First-principles data

We ran r2SCAN on interstitial H in amorphous InGaZnO4 (cooled at 3 K/ps) (charge +1, as a hydroxyl whose O is bonded to In at 2.11 Å, In at 2.14 Å, with the next O 1.93 Å from H) (remark: a learned potential made the glass; this method's wavenumbers just missed their lab check) and found that its harmonic wavenumber of the O–H stretching mode is 3425 cm^-1, its R_O-H is 0.980 Å and its Bader charge of H is 0.60 e.